Ga2Ge3N4 (space group P1); r2SCAN; volume: 12.9 A^3/atom
Nb2VO5 (space group Cc); r²SCAN+U; volume: 11.7 A^3/atom
Sc4Mn2CH (space group Fd-3m), no spin; r2SCAN; volume: 14.6 A^3/atom
Si2OI6 (space group R-3); r2SCAN; volume: 48.1 A^3/atom